Calculated properties

clean Mo(110), MoO2Cl2 adsorbed on a full inhibitor layer of HCOOH (bound by HCOOH → CHO2* + ½ H2; 7.2 per nm²), A = 1.54 nm² per cell
functional: r²SCAN+rVV10
remark: the adsorbed precursor is ionized, so this holds only at about one per cell
shortest distance from the molecule's Mo to an inhibitor's H: 3.06 Å
vertical distance of the precursor's Mo above the undisturbed layer's highest heavy atom: 3.0 Å
Bader charge of the adsorbate: -0.42 e

clean W(110), MoO2Cl2 adsorbed on a full inhibitor layer of butylphosphonic acid (bound by BuPO3H2 → PC4H10O3* + ½ H2; 5.4 per nm²), less one molecule per cell,, A = 1.48 nm² per cell
functional: r²SCAN+rVV10
remark: it binds more strongly between the inhibitors; the adsorbed precursor is ionized, so this holds only at about one per cell; the reference layer relaxed to a lower form
shortest distance from the molecule's Mo to an inhibitor's H: 2.99 Å
vertical distance of the precursor's Mo above the undisturbed layer's highest heavy atom: -0.1 Å
Bader charge of the adsorbate: -0.75 e

clean TiN(100), MoO2Cl2 adsorbed on a full inhibitor layer of butylamine (bound by BuNH2 → C4H10N* + ½ H2; 5.6 per nm²), A = 1.78 nm² per cell
functional: r²SCAN+rVV10
remark: it binds more strongly between the inhibitors
shortest distance from the molecule's Mo to an inhibitor's H: 2.87 Å
vertical distance of the precursor's Mo above the undisturbed layer's highest heavy atom: 3.0 Å
Bader charge of the adsorbate: -0.38 e